DFT results

Crystal	Symmetry	Functional	Remark	Result	experiment
Hg2Mg4SeSTe4	C2, monoclinic	r²SCAN	-	mean electron effective mass 0.16 electron masses	-
Hf5SiN8	R-3m	PBE	doubtful	hole mass (harmonic mean over directions) 0.626 m_e	-
Ruddlesden–Popper Ti3Ag2La2O10	-	rVV10	doubtful: it includes the strain energy of another functional's geometry	formation energy -2.83 eV per atom	-
Sb2Te3	R-3m, rhombohedral	r²SCAN+D4	-	formation energy -0.13 eV per atom	formation enthalpy = -13.9 kcal/mol, or -0.121 eV/atom (298 K, EMF)